Computed values

| crystal | symmetry | system | method | result |
|---|---|---|---|---|
| MgI2 | - | sheet | PBEsol | lattice constant a 4.127 Å; height between the outermost atoms 3.337 Å |
| MgZnO2 | P4/mmm | In_{Zn} defect, 25% In-doped | PBE | lattice constant a 3.113 Å; lattice constant c 4.408 Å; mean distance from the doped site to its 6 nearest neighbours 2.241 Å; change in volume per atom 7.714 % |